Computed values

formula, space group, system, theory, remark, result, measured
Hf6CN, No. 163, "chlorine atom occupying a carbon lattice site (Cl_C), Cl doping level: 25%", MS-B86bl, -, density of states within about 0.4 eV of the Fermi energy 0.621 states/eV per atom, -
HAlSO5, No. 15, "neutral aluminum vacancy (V_Al), pure-element reservoirs, 32-atom supercell", BLYP, doubtful: it includes the strain energy of another functional's geometry, defect formation energy 13.29 eV, -
SrRh2Zn, -, "(11-20) film, about 11 Å thick (on the ordered crystal's own axes), with Ir for the outermost Rh", DFT (r2SCAN), -, workfunction 3.81 eV, -
tolovkite (IrSbS), P213, "(001) surface, 9.0 Å film", TASK, -, EA 4.25 eV, -
RbMo3S3 (rubidium molybdenum sulfide), No. 176, -, DFT (r2SCAN), -, lattice parameter a 9.097 Å; cell parameter along the c axis 4.425 Å, a = 8.958 Å
Au-Ag-Al compound AuAg4Al, No. 65, "neutral gold-on-aluminum antisite defect (Au_Al), 36-site supercell", DFT-PBEsol, -, density of states within about 0.4 eV of the Fermi energy 0.288 states/eV per atom, -
Mg-Pd compound Mg4Pd3, No. 148, "lithium atom occupying a palladium lattice site (Li_Pd), site fraction 1/12", DFT (LDA), doubtful, density of states within about 0.4 eV of the Fermi energy 0.384 states/eV per atom, -
BaCu3O4 (barium copper oxide), No. 223, -, DFT-PBEsol, -, density of states within about 0.4 eV of the Fermi energy 0.662 states/eV per atom, -